First-principles data

[PBEsol] Si: the Si(001) surface with 1 Al and 2 O added, structure 8b07bf: ΔE vs. initial structure = -2.17 eV